Rb2MnF5 (space group P4/mmm); DFT-r2SCAN (remark: not the ground state); volume per atom: 18.8 A^3/atom
Ta7Ir (space group Pm-3); vdW-DF3-opt1; mean density of states in a window of roughly ±0.4 eV centred on EF: 0.900 states/eV per atom